Calculated properties

## ZrCl3(PH3)⁻ formation by electron attachment to gas-phase ZrCl4(PH3) with loss of a neutral chlorine atom
CCSD(T)//ωB97X-D3(BJ) results
remark: not checked against measurements
thermochemical onset at 0 K: 3.37 eV

## amorphous In-Ga-Zn-O (In:Ga:Zn = 4:1:1), In atom (bonded to 6 O; 2.75 Å from the defect) at an O vacancy (charge +2; the missing O was bonded to 3 In; nearest metals In at 2.3 Å, In at 2.5 Å, In at 2.8 Å, In at 3.0 Å and In at 3.1 Å)
LAK on r²SCAN geometries results
remark: such values missed their lab check, which had only other elements; a learned potential made the glass
¹¹⁵In quadrupole coupling C_Q (eQV_zz/h): -439 MHz

## B/P co-doped amorphous silica (3 B and 2 P per 14 Si, Si28B6P4O75 supercell), reaction B-O + HBr → B-Br + H-O of one molecule with one B-O bond, attack on B in one BO3 unit, breaking a representative 1.38 Å bond to the O that bridges 1 B and 1 P at 142°
r²SCAN+rVV10 results
remark: this method missed its lab check on reaction energies; the glass is a bond-switching model
net reaction energy E_rxn (reference: molecule in vacuum and empty glass matrix, negative values favorable): 0.82 eV

## InAlP2 (P-4m2) with 3.12% of the P sites occupied by S (6.8×10²⁰ cm⁻³), long-range-ordered alloy, regularly spaced neutral dopants, constrained to the pristine r2SCAN cell, no SO coupling
TASK on r²SCAN geometries results
remark: the same calculation in HSE06 missed its lab check
electron effective mass from the plasma frequency (undoped host, rigid bands, same n): 0.470 mₑ
unscreened intraband plasma energy ħω_p of the dopant-free host with the Fermi level rigidly shifted to the same electron density: 1.41 eV

## amorphous In-Ga-Zn-O (In:Ga:Zn = 1:2:1), Zn atom (bonded to 4 O; 3.78 Å from the defect) at an O vacancy holding one H (charge +1; as H on metal; the missing O was bonded to 2 In, 1 Ga and 1 Zn; nearest metals Zn at 2.0 Å, In at 2.2 Å, In at 2.3 Å, Ga at 2.5 Å and In at 3.3 Å)
LAK on r²SCAN geometries results
remark: such values missed their lab check; a learned potential made the glass
nuclear quadrupole coupling constant C_Q of ⁶⁷Zn: 15.5 MHz

## (111) surface of germanium with every outermost atom terminated by a single hydrogen atom, etch step (*Ge)SiH2(OH) + HF(g) → *GeH + SiH2F(OH)(g) (HF breaking the last Si-Ge back bond), 1.25 nm² surface cell
HSE06-D3(BJ)//r²SCAN+rVV10 with a ωB97M-V cluster correction results
remark: r2SCAN+rVV10 missed its lab check on barriers
activation energy from the adsorbed state: 1.68 eV
ETS (relative to separated reactants): 1.30 eV
reverse barrier from the adsorbed products: 2.62 eV

## beta-Si3N4, Ge–Ge complex (GeSi–GeSi), net spin moment: 1 μB for charge -1, 0 μB for charge -2, metastable defect configuration for charge -1
r²SCAN + one-dimensional multiphonon theory with HSE06 coupling results
remark: it has rearranged away from the named sites; one charge is never the lowest (negative U); such values missed their lab check badly, and real capture can be far faster
direct multiphonon electron capture cross-section at 300 K, charge state -1: 1e-19 cm²

## TiO2 with an amorphous structure, reaction Ti-O + CH3OH → Ti-OCH3 + H-O of one molecule with one Ti-O bond, single typical site: bond length 1.97 Å, Ti under attack with 6 O neighbors, departing O with 3 Ti neighbors and angles to the bond of 102° and 145°
r²SCAN+rVV10 results
remark: this method missed its lab check on reaction energies; a learned potential made the glass; other bonds change too; the search is unsure in glasses with a metal; the attacked bond doesn't fully break
net reaction energy E_rxn (reference: molecule in vacuum and empty glass matrix, negative values favorable): 2.71 eV

## CH3C(CH3)NC(CH2)NCH(CH2)CH2 on the Ni/Si-terminated NiSi(010) surface (b < a < c setting)
rev-vdW-DF2 results
remark: this method missed its lab check
formation energy referenced to gas-phase CH4, NH3 and H2: 6.18 eV

## cubic Y2O3 [Ia-3], Sn on Y's site, charge 0, spin 1/2, on the Y site with 6 O at a mean 2.28 Å, about S6 symmetry, nucleus: Y with 6 O at 2.28 to 2.29 Å, 5.3 Å from the atom with the most spin, mean of 6 alike
DD-PBE0 on HSE06 geometries results
remark: this charge is never the stable one
integrated spin magnetization in the atom's Voronoi volume: 0.001 electrons

## Cl2 adsorbate on a hydroxylated In2O3(111) surface (bixbyite structure) with a bridging OH coverage of 3.4 per nm², coverage 0.56 × 10¹⁴ cm⁻², molecular state
ωB97M-V//r²SCAN+rVV10 results
remark: not checked against measurements; partly dissociated, with a bond stretched by over 18%; a bond of the surface opens
adsorbate binding energy Eb (more negative = stronger binding): -0.48 eV

## indium gallium oxide (amorphous, 1 In per 1 Ga), In atom (with a share of the trapped electrons; neighbours O at 2.08, 2.10, 2.15 and 2.20 Å; nearest metal In at 2.77 Å; 2.77 Å from the defect) at interstitial H (charge -1; as a hydroxyl; nearest metals Ga at 2.5 Å, In at 2.5 Å, In at 2.7 Å, In at 2.7 Å and In at 2.8 Å)
HSE06 on r²SCAN geometries results
remark: such values missed their lab check, which had only other elements; a learned potential made the glass; it may ionize in a larger cell; metals trap two of the electrons, and in HSE06 such forms are almost never as stable as charge +1; includes a lasting rearrangement of the glass
¹¹⁵In quadrupole coupling C_Q (eQV_zz/h): -277 MHz
asymmetry parameter of the nuclear quadrupole interaction: 0.83

## extra oxygen atom in an interstitial position near the SiO2/SiC(11-20) boundary (4H polytype), 1.7 Å into the 4H-SiC from interface 2, bonded to 3 Si at charge +2, bonded to 1 C + 1 Si at charge -2
hybrid DFT (HSE06) results
remark: one site in one model; a metastable level; includes a wider rearrangement of the stack; the defect moves or rebonds away from this site; not converged with the cell's size; this method missed its lab check
fixed-geometry +2 → +1 level above the valence-band edge of 4H-SiC: 2.24 eV
ionic relaxation energy in charge state +1 after a vertical transition from charge state +2: 0.78 eV
fixed-geometry +1 → +2 level above the valence-band edge of 4H-SiC: 0.57 eV
ionic relaxation energy in charge state +2 after a vertical transition from charge state +1: 0.90 eV
ΔQ (+2/+1): 2.8 amu^½ Å

## the aqueous cleavage of the Si-C bond of SiF3-CH2SiH3 (a cluster model of SiC or SiCO) by HF with H3O⁺, 3 further explicit waters, etchant at 1 mol/L, its parts already together, associative path
ωB97M-V/SMD//B3LYP-D4 results
remark: this method missed its lab check
Gibbs energy of activation at 25 °C taken as the largest increase from the reactants or any preceding minimum: 150.2 kJ mol⁻¹
log10 of the reaction rate per bond in 1/s from the Eyring equation at 25 °C with the preassociated etchant complex at 1 M: -13.5

## orthorhombic Hf0.5Zr0.5O2 between TiN(111) electrodes with 5.6 more O per nm², Y on Hf's site (2.9 Å into the orthorhombic Hf0.5Zr0.5O2 from the electrode's outer plane that the polarization points towards; nearest its centre are Y at 0.0 Å, O at 2.2 Å and O at 2.2 Å) in a stack
PBEsol on r²SCAN geometries results
remark: atoms' shifts narrowly missed their lab check; one small model of the interface; the oxide has a head-to-head domain wall
initial-state ΔBE(Zr 3d) due to the defect (single atom, 3rd highest ΔBE of 3 site types 3.3 Å from defect center): -0.23 eV
defect-induced chemical shift of the zirconium 3d binding energy (initial state, one atom, 2nd highest value among 3 environments at 3.3 Å from the defect centre): -0.16 eV
initial-state contribution to the defect-induced Zr 3d binding-energy shift ΔEB of an individual atom 3.3 Å from the defect center (algebraically largest of 3 distinct shifts at that distance): -0.10 eV
initial-state Hf 4f BE with the defect minus that without it, for one atom 3.4 Å from the defect center: -0.06 eV
initial-state Zr 3d BE with the defect minus that without it, for one atom 3.5 Å from the defect center: -0.16 eV
defect-induced initial-state O 1s binding-energy shift averaged over 2 atoms 3.6 Å from the defect center: -0.09 eV

## indium zinc oxide (amorphous, 1 In per 5 Zn), O atom (bonded to 1 In and 3 Zn; to 1 In and 2 Zn without the defect; 2.78 Å from the defect) at interstitial H (charge -1; as a hydroxyl; nearest metals Zn at 2.4 Å, Zn at 2.4 Å, Zn at 2.6 Å, Zn at 2.8 Å and In at 2.9 Å)
HSE06 on r²SCAN geometries results
remark: such values missed their lab check; a learned potential made the glass; it may ionize in a larger cell; metals trap two of the electrons, and in HSE06 such forms are almost never as stable as charge +1
electric quadrupole coupling constant C_Q of the O-17 nucleus: 2.72 MHz

## SnZn2O4 [P4122, no. 91], Ti interstitial defect (Ti_i)
DFT (r2SCAN) results
remark: the spin is unsure; a lower state may be missing
unpaired-electron count n_unp at a net charge of +3: 1

## H at an interstitial site near the interface between (001)-oriented bixbyite In2O3 and an amorphous Al2O3 overlayer, 2.3 Å from interface 1 on the bixbyite In2O3 side, q = +1: bonded to 1 O, q = -1: bonded to 2 In
DFT (r2SCAN) results
remark: one site in one model; one charge is only metastable; the same calculation in HSE06 missed its lab check
+1/0 ionization level above the VBM of bixbyite In2O3: 4.38 eV

## GaSb [F-43m, no. 216], strained along the (111) plane normal, no lateral cell relaxation
DFT (r2SCAN) results
dilatation at 18% applied strain in tension: 18.0 %

## reaction Ti(N(CH3)2)3(Cp)* → Ti(cyclo[CCHCHCHCH])(N(CH3)2)3* + H* on N/Ti-terminated TiN(100)
r²SCAN+rVV10//rev-vdW-DF2 results
remark: the same calculation in rev-vdW-DF2 missed its lab check
activation energy from the adsorbed reactant: 1.23 eV

## LaF3(0001) surface, ligand transfer F* + Zn(CH3)2 → CH3* + ZnF(CH3), which hands CH3 to a top La atom (originally bonded to 9 F), 1.33 nm² surface cell
ωB97M-V//r²SCAN+rVV10 results
remark: r2SCAN+rVV10 missed its lab check on barriers; a lower path may exist
activation energy from the adsorbed state: 2.03 eV
ETS relative to the separated reactants: 1.29 eV
reverse barrier from the adsorbed products: 0.31 eV

## H-saturated Si(100)-2×1 (two H per dimer, one on each Si), band of the umbrella of CH3 bonded to C (mixed with the wag of CH2 bonded to C and N; one mode per cell) at the reacting site after the step Si-H* + Hf(NEtMe)4 → Si-NEtMe* + HfH(NEtMe)3, cell area 1.2 nm²
r²SCAN+rVV10 results
remark: not checked against measurements; the product may have lower forms
IIR per cell (E ⊥ surface): 14 km/mol

## GeSe2 with an amorphous structure, reaction Se-Se + CH3OH → Se-OCH3 + H-Se of one molecule with one Se-Se bond, at one 2.36 Å bond picked for a low transition state, with the attacked Se bonded to 1 Ge and 1 Se, and the leaving Se to 1 Se and 1 Ge at an angle of 101° to the bond
transition-state theory on r²SCAN+rVV10 results
remark: not checked against measurements; a learned potential made the glass; a higher saddle may lie on the way; no tunnelling or back reaction
log₁₀ A (pre-exponential factor A in s⁻¹, with zero-point correction, 25 °C): 14.2
log10 of the first-order rate constant in s⁻¹ at 400 °C for a molecule adjacent to the bond: 0.1
log10 of the rate in s⁻¹, normalized per bond, at the equilibrium gas loading for 1 bar and 400 °C: -5.4
log₁₀ A (pre-exponential factor A in s⁻¹, with zero-point correction, 400 °C): 12.8
log10 of the first-order rate constant in s⁻¹ at 900 °C for a molecule adjacent to the bond: 5.1
log10 of the rate in s⁻¹, normalized per bond, at the equilibrium gas loading for 1 bar and 900 °C: -1.3

## HfO2 [Pca21, no. 29], N–Sc complex (NO–ScHf), charge +1, spin 1/2, on the O site with 3 Hf at a mean 2.10 Å, about C1 symmetry, nucleus: Hf with 7 O at 2.09 to 2.29 Å, 3.08 Å from the atom with the most spin
PBEsol on HSE06 geometries results
remark: the electron may be partly the host's own
integrated spin magnetization in the atom's Voronoi volume: 0.011 electrons